{"compound": "AgZnGa5", "space_group": "C2/c", "method": "DFT-r2SCAN", "average atomic basin volume of silver from Bader analysis [Å3]": 20.0, "average atomic basin volume of zinc from Bader analysis [Å3]": 16.1, "average atomic basin volume of gallium from Bader analysis [Å3]": 18.0}
{"compound": "La3AuSi3", "space_group": "Imm2", "method": "DFT-r2SCAN", "net spin moment [μB/atom]": 0.0}